{"formula": "Hg3Zn3Te4Se2", "sg": "Cm", "xc": "GGA-PBEsol", "energy of mixing from HgZnSe2 and HgZnTe2 in the P3m1 structure [meV/atom]": 5.224}